compound & space group & case & functional & remark & result \\
\hline
PtCu₂ & P3̄m1 & - & DFT (LDA) & - & DOS near EF (about ±0.2 eV) 0.354 states/eV per atom \\
ordered Ta₀.₇₅Nb₀.₂₅Ge & Pmmm & - & DFT-PBE & - & DOS near EF (about ±0.2 eV) 0.667 states/eV per atom \\
C15 Laves phase BaPd₂ & - & +2.4% (001) biaxial strain & DFT (LDA) & doubtful & DOS near EF (about ±0.2 eV) 0.233 states/eV per atom \\
Cr2WMoN4 & P3m1 & - & DFT-PBEsol & - & DOS near EF (about ±0.2 eV) 0.570 states/eV per atom \\
Ta₂PdS₆ & C2/m & - & rev-vdW-DF2 & - & DOS near EF (about ±0.2 eV) 0.135 states/eV per atom \\
InGaSe3 & R32 & - & DFT-PBEsol & doubtful & DOS near EF (about ±0.2 eV) 0.029 states/eV per atom \\
CuGaSSe & P6̄m2 & - & PBE+D3(BJ) & - & DOS near EF (about ±0.2 eV) 0.416 states/eV per atom \\
ordered Ge₀.₅SiSn₀.₅C & P3m1 & - & PBE+D3(BJ) & - & DOS near EF (about ±0.2 eV) 0.126 states/eV per atom \\
Rh2NiCu2Al5 & C2/m & +0.8% uniaxial strain along [010] & RPBE & - & DOS near EF (about ±0.2 eV) 0.333 states/eV per atom; E_strained − E_unstrained 0.578 meV atom⁻¹; uniaxial stress (tension positive) 1.561 GPa \\
AgAlNCl & R3m & - & r2SCAN+D4 & - & DOS near EF (about ±0.2 eV) 0.402 states/eV per atom \\
RuPt & R3̄m & - & DFT-PBEsol & - & DOS near EF (about ±0.2 eV) 1.392 states/eV per atom; mean carrier speed at the Fermi energy 4.395 10⁵ m/s \\
NiCu3 & Cmme & - & WC & - & DOS near EF (about ±0.2 eV) 0.650 states/eV per atom; electron spin polarization in an energy window around EF -27.02 %; maximum spin magnetic moment on a single atom 0.253 μ_B \\